compound & symmetry & theory & remark & result \\
\hline
In$_2$O$_8$PaV & Cmmm, no. 65 & r2SCAN shifted to the HSE06 gap & - & refractive index n (λ → ∞) 2.31; high-frequency dielectric constant 5.34; n(589 nm) 2.46; zero-frequency electronic birefringence Δn(0) 0.284; refractive-index anisotropy at 589 nm 0.351; Abbe number 10 \\
AuBaNiSn$_2$ & P4/nmm, no. 129 & r2SCAN meta-GGA & metallic, and in good metals electrons carry most of the heat & B/G ratio 2.50; compressional wave velocity 3.54 km s⁻¹; transverse sound velocity 1.81 km s⁻¹; average sound velocity 2.02 km s⁻¹; θ$_D$ 209 K; glass limit of κ$_{lat}$ 0.48 W/mK \\
CsF$_4$O$_2$Re & P$\bar{4}$2$_1$m, no. 113 & r2SCAN+rVV10 & - & E$_{form}$ -2.44 eV/atom \\
CaOSZn & Pca2$_1$, no. 29 & r2SCAN meta-GGA & - & magnitude of C$_Q$(Zn) 16.5 MHz; highest NQR transition frequency for Zn 4.87 MHz; principal EFG component V$_{zz}$ at the O site -5.04 ×10²¹ V/m²; oxygen electric field gradient (EFG) asymmetry parameter 0.35; magnitude of C$_Q$(O) 3.12 MHz; highest NQR transition frequency for O 0.915 MHz \\